Calculated properties

bare Cu(111), surface Cu atom (bonded to 9 Cu, and to C and Al of the adsorbate; 0.2 Å above the adsorbate-free surface's top heavy atom) beside intact adsorbed AlMe3, coverage 1.14 per nm²; RPBE ΔSCF on r²SCAN+rVV10 geometries (remark: its lab check passed, but had no case like this); Cu 2p3/2 binding energy (referenced to the Fermi level, calibrated to one measured line) 932.79 eV; EB(Cu 2p3/2) − EB(substrate Cu 2p3/2) -0.02 eV